Simulation summary

| crystal | system | theory | remark | quadrupole coupling C_Q of ¹⁷O [MHz] | field-gradient asymmetry η |
|---|---|---|---|---|---|
| a-InGaZnO4 (cooling rate 270 K/ps) | O atom (bonded to 1 In, 1 Ga and 1 Zn; 3.46 Å from the defect) at interstitial H (charge -1; as a hydroxyl; nearest metals Zn at 2.5 Å, Ga at 2.6 Å, Zn at 2.6 Å, Ga at 2.8 Å and In at 2.8 Å) | DFT (r2SCAN) | such values missed their lab check; a learned potential made the glass; it may ionize in a larger cell; metals trap two of the electrons, and in HSE06 such forms are almost never as stable as charge +1 | 5.18 | 0.41 |